Calculated properties

With r2SCAN+rVV10, we obtain for the band of the rock of CH3 bonded to N (mixed with the antisymmetric N-C stretch of CH3 bonded to N; bend of OH bonded to Si; the 3rd highest in wavenumber of 3 such; one mode per cell) at the reacting site before the step O-Mo(NMe2)3* → O-MoH(NMe2)2* + MeN=CH2 (earlier: Mo(NMe2)4 binds at O-H and loses NMe2 as HNMe2) on α-cristobalite SiO₂(101) with a single-silanol density of 4.9 nm⁻² (simulation cell of 1.6 nm²) an assigned motion's contribution to the vibrational band of 35 %.